| compound | system | method | remark | adsorbate binding energy (negative = attractive) [eV] |
|---|---|---|---|---|
| CH3 adsorbate on Ir(111) precovered with acetylacetonate (acac) at an areal density of 1.9 nm⁻² | 1.61 nm² cell, acac: acetylacetonate | optB88-vdW//rev-vdW-DF2 | the same calculation in rev-vdW-DF2 missed its lab check on clean surfaces | -2.21 |